First-principles data

When As1 Hf4 P1 Sc2 (Amm2) (1/1 superlattice) is calculated with r2SCAN, the formation energy is -0.77 eV per atom.

We ran LDA on Hf1 O1 Y3 (Pm-3m) (remark: doubtful: it includes the strain energy of another functional's geometry) and found that its formation energy is -1.23 eV per atom.

When FePtMn2Ni4 (Amm2) is calculated with r2SCAN (remark: doubtful: it includes the strain energy of another functional's geometry), the formation energy is -0.21 eV per atom.

We ran HSE06 on Ca1 Cl3 Li1 (R3c) and found that its formation energy is -2.28 eV per atom.

When C2 S1 Se1 Y4 (R3m) (1/1 superlattice) is calculated with SCAN (remark: doubtful: it includes the strain energy of another functional's geometry), the formation energy is -1.43 eV per atom.

We ran r2SCAN on Ba1 S3 Ti1 (Pm-3m) and found that its formation energy is -1.92 eV per atom.

When Al4 S1 Se3 Te2 (Cm) is calculated with MS2 (remark: doubtful: it includes the strain energy of another functional's geometry), the formation energy is -0.86 eV per atom.

When CoAgPtNiAl4 (Pmm2) (2 + 2 superlattice) is calculated with PBEsol, the formation energy is -0.58 eV per atom.

We ran HSE06 on Ba1 Ir1 S2 (Cmcm) and found that its formation energy is -1.25 eV per atom.

When CsRbAgCuTe2 (P3m1) (1 + 1 superlattice) is calculated with r2SCAN, the formation energy is -0.72 eV per atom.

We ran LDA on Ru3 Ti4 W1 (P4/mmm) (remark: doubtful: it includes the strain energy of another functional's geometry) and found that its formation energy is -0.57 eV per atom.

When In1 Sb2 (P6/mmm) is calculated with LDA, the formation energy is 0.10 eV per atom.

We ran PET-OMat-S (machine-learned potential) on Fe2CoGa4 (I4/mmm) and found that its formation energy is -0.13 eV per atom.

We ran LDA on CaCu2Sn2 (C2/m) (remark: doubtful: it includes the strain energy of another functional's geometry) and found that its formation energy is -0.36 eV per atom.

We ran PBEsol+D3 on Bi2 Ga2 Sn1 (I4/mmm) and found that its formation energy is 0.06 eV per atom.

We ran LDA on Au1 Cu2 Fe2 Ni1 Pt2 (P-4m2) (1/1 superlattice) and found that its formation energy is -0.05 eV per atom.

When In2 Rh1 (P4/mmm) is calculated with RPA@r2SCAN, the formation energy is -0.36 eV per atom.

We ran PBEsol on Ba1 Co3 Pb2 (P6/mmm) and found that its formation energy is 0.33 eV per atom.

When Ir1 Mg2 Ru1 Zn2 (Amm2) (1/1 superlattice) is calculated with PBEsol, the formation energy is -0.13 eV per atom.

When In2 Pt1 (Fm-3m) is calculated with RPA@r2SCAN, the formation energy is -0.54 eV per atom.

We ran HSE06 on Ca1 S1 Se1 Y1 (P4mm) (2/2 superlattice) and found that its formation energy is -2.14 eV per atom.

We ran TPSS on monoclinic fergusonite LuNbO4 (remark: doubtful: it includes the strain energy of another functional's geometry) and found that its formation energy is -3.21 eV per atom.

When Ga4 Ge1 La2 Pd2 Si1 (Pmn2_1) (2/2 superlattice) is calculated with vdW-DF-C09 (remark: doubtful: it includes the strain energy of another functional's geometry), the formation energy is -0.74 eV per atom.

When C2 Hf1 N2 Ta1 Ti2 (Cm) (1/1 superlattice) is calculated with r2SCAN, the formation energy is -1.39 eV per atom.

When B3 Nb2 (Cmcm) is calculated with LAK (remark: doubtful: it includes the strain energy of another functional's geometry), the formation energy is -0.80 eV per atom.

When FeB-type ZrGe is calculated with PBEsol, the formation energy is -0.91 eV per atom.

We ran SOGGA on C3 Mo2 Nb2 (R-3m) (2/2 superlattice) (remark: doubtful: it includes the strain energy of another functional's geometry) and found that its formation energy is -0.24 eV per atom.

We ran PET-OMat-S (machine-learned potential) on Ge2 Nb1 Ru3 V1 (R3m) (2/2 superlattice) and found that its formation energy is -0.32 eV per atom.

We ran r2SCAN on As1 Te1 (Fm-3m) (remark: doubtful: it includes the strain energy of another functional's geometry) and found that its formation energy is 0.15 eV per atom.

We ran PET-OMat-S (machine-learned potential) on Co1 Fe4 Mn1 Pt2 (P-6m2) (1/1 superlattice) and found that its formation energy is 0.02 eV per atom.

When Ba2PtCuBiSb (P3m1) (2 + 2 superlattice) is calculated with PBEsol, the formation energy is -0.73 eV per atom.

We ran r2SCAN on Al1 Mg4 Y6 Zn1 (P2/c) (2/2 superlattice) and found that its formation energy is -0.23 eV per atom.